DFT results

monoclinic Ag2HgSnSTe3 in Cc, #9; N12; arithmetic mean of the Voigt and Reuss shear moduli 13.97 GPa; E_VRH 37.63 GPa; Poisson's ratio (Voigt–Reuss–Hill average) 0.347; longitudinal wave velocity of the polycrystalline aggregate 3.062 km s⁻¹; aggregate shear-wave velocity V_S 1.482 km s⁻¹; Debye characteristic temperature from elastic data 157.8 K
rhombohedral Sc3IrO6 in R-3, #148, +0.5% biaxial strain in the (0001) plane; PBEsol (remark: doubtful); electron effective mass m* 2.55 m₀
rhombohedral Ba2SrCu3As3 in R32, #155, +0.5% uniaxial strain along [11-20]; r2SCAN; volume per atom 24 Å3/atom
rhombohedral MoFeIrPb in R3m, #160; optB88-vdW; DOS within ~0.4 eV of E_F 1.024 states/eV per atom; maximum spin magnetic moment on a single atom 2.705 μ_B